With r2SCAN meta-GGA, we obtain for a (100) slab of praseodymium ruthenium oxide Pr3RuO7 (space group No. 38) (terminated by Pr2O3 over 2 O, from the bulk band edges) (remark: 4f levels left out) an electron affinity (EA) of 2.91 eV.